compound; space group; method; reflectivity at 450 nm [%]; reflectivity at 550 nm [%]; reflectivity at 633 nm [%]; reflectivity at 650 nm [%]
Ta2Nb5Ir; I4/mmm; DFT-r2SCAN; 59; 62; 64; 64
Hf4Pd7Ga6; Im-3m; DFT-r2SCAN; 46; 45; 48; 50
Ca5Ag4Ga; P4/mmm; DFT-r2SCAN; 50; 58; 67; 68
Ru2Si; I4/mmm; DFT-r2SCAN; 61; 59; 61; 61
Ca2Ru3Ir2B4; Fmmm; DFT-r2SCAN; 37; 37; 47; 49
Mg2MnNi3; P63/mmc; DFT-r2SCAN; 53; 57; 63; 63
ScNi4Cu2; I4/mmm; DFT-r2SCAN; 58; 62; 63; 63
YScTe2; R-3m; r2SCAN+rVV10; 17; 16; 42; 46
chalcopyrite TlCuS2; I-42d; DFT-r2SCAN; 22; 30; 34; 34
Sc5Ru4Cu; P4/mmm; DFT-r2SCAN; 42; 46; 39; 39
LaRh; P63/mmc; DFT-r2SCAN; 50; 47; 45; 46
BaAl2Si2; Cmcm; DFT-r2SCAN; 56; 50; 52; 51
ScMg3Pd12; P4/mmm; DFT-r2SCAN; 60; 56; 53; 52
SrCuGa2; Cmcm; DFT-r2SCAN; 49; 46; 48; 48
LaAu2Zn4; Cmmm; DFT-r2SCAN; 62; 64; 61; 62
Ti3TaIr2; P4/mmm; DFT-r2SCAN; 53; 49; 54; 55
Sc6MnP2; P-62m; DFT-r2SCAN; 33; 41; 48; 48
YFe2Si2B; P4/mmm; DFT-r2SCAN; 40; 43; 49; 49
La4AsSe3; I4/mmm; r2SCAN+rVV10; 19; 19; 10; 10
Sc4MgRu3; P4/mmm; DFT-r2SCAN; 44; 46; 50; 50
CaLa3Sb4; Pm-3m; r2SCAN+rVV10; 34; 30; 29; 30
MoCoRu2; P4/mmm; DFT-r2SCAN; 70; 71; 71; 71
Ca4Rh2Ag; I4/mmm; DFT-r2SCAN; 46; 54; 57; 58
Zr4AuGa; P4/mcc; DFT-r2SCAN; 50; 56; 58; 57